Calculated properties

Crystal  Space group  System  Functional  Result
AlGa₃O₆  Cm  +0.75% [001] uniaxial strain  DFT (PBE)  strain energy 0.414 meV/atom; applied uniaxial stress (σ > 0 for tension) 1.728 GPa
Zn₂MgO₃  Imm2  biaxially strained by +0.8% in the (001) plane  PET-OMAD-S (machine-learned potential)  strain energy 0.475 meV/atom; average in-plane stress (tensile positive) 0.790 GPa
wurtzite H₄NF  -  biaxially strained by +0.5% in the (0001) plane  PET-OMat-S (machine-learned potential)  strain energy 0.058 meV/atom; average in-plane stress (tensile positive) 0.188 GPa
GeSi₂O₆  C222  -2.25% biaxial strain in (001), no Poisson relaxation  DFT (LDA)  strain energy 10.67 meV/atom; average in-plane stress (tensile positive) -5.540 GPa
SiGe₇  P4̄3m  biaxially strained by -0.5% in the (001) plane  Tersoff (force field)  strain energy 0.541 meV/atom; average in-plane stress (tensile positive) -0.783 GPa
In₂Cu₂Se₃S  C2  +1.6% [010] uniaxial strain  DFT (PBE)  strain energy 0.546 meV/atom
rock-salt SnTe  Fm-3m  +1.5% biaxial strain in the (0001) plane  PET-OMat-S (machine-learned potential)  strain energy 0.964 meV/atom; average in-plane stress (tensile positive) 0.626 GPa
molybdite (molybdic oxide)  -  +2% [100] uniaxial strain  rev-vdW-DF2  strain energy 0.038 meV/atom; applied uniaxial stress (σ > 0 for tension) 0.452 GPa